Ni₃Ge₂ (space group R3̄m)
functional: SevenNet-l3i5 (machine-learned potential)
average volume per atom: 13.2 Å^3/atom

Sr₄GaBi (space group C2/c), Pb_Bi defect, 1-in-4 replacement
functional: MGGAC
average DOS within approximately ±0.4 eV of the Fermi level: 0.570 states/eV per atom

BaAu₂SnS₄ (space group I222)
functional: r2SCAN+SOC
orientationally averaged effective hole mass (harmonic average): 0.829 m_e

Au₂In₃, (0001)-oriented film, roughly 13 angstroms thick
functional: DFT (PBEsol)
lattice constant a: 4.458 angstrom
average nearest-neighbor distance: 2.767 angstrom
thickness between the outermost atoms: 11.14 angstrom

CsB₃H₃ (space group Fm3̄m), Cuᵢ⁰ defect, 28-atom supercell
functional: HSE06 hybrid DFT
theoretical largest gap near EF: 4.165 eV
theoretical HOMO-LUMO energy gap ΔEHL: 0.000 eV

Ni2In2Bi (space group P3m1), (11-20) surface, 8.8 Å film
functional: HSE06 hybrid DFT
average DOS within approximately ±0.2 eV of the Fermi level: 0.357 states/eV per atom

YO2 (space group C2/m), (010) surface, 3.7 Å film
functional: HISS
remark: doubtful: it includes the strain energy of another functional's geometry
surface energy: 1.34 J m⁻²

(112̄0) CoPt₃ surface (space group R3̄m), film thickness 6.8 Å
functional: HSE06 hybrid DFT
theoretical band-gap energy: 0.00 eV